Simulation summary

compound & case & functional & remark & infrared band strength per cell for out-of-plane polarisation [km/mol] \\
\hline
α-cristobalite SiO2(101) with 4.9 single silanols per nm² & band of the symmetric C-H stretch of CH2 bonded to two C (mixed with the symmetric C-H stretch of CH3 bonded to C; one mode per cell) at the reacting site after the step O-H* + Si(nPr)Cl3 → O-Si(nPr)Cl2* + HCl, 1.6 nm² cell & DFT-PBEsol & not checked against measurements; the product may have lower forms & 9.9 \\
dimerized Si(100) slab (2×1 reconstruction, one terminal H per dimer atom) & band of the Si-H stretch of SiH bonded to three Si (3 modes per cell) at the reacting site after the step Si-H* + SiCl4 → Si-SiCl3* + HCl, lateral cell size 1.2 nm² & rev-vdW-DF2 & not checked against measurements; the product may have lower forms & 25 \\
β-Si3N4(0001) with 6.0 NH2 and 6.0 NH per nm² & band of the symmetric C-H stretch of CH3 bonded to O (3 modes per cell) at the reacting site after the step N-H* + Hf(OMe)4 → N-Hf(OMe)3* + MeOH, 1.5 nm² cell & r2SCAN+rVV10 & not checked against measurements; the product may have lower forms & 100 \\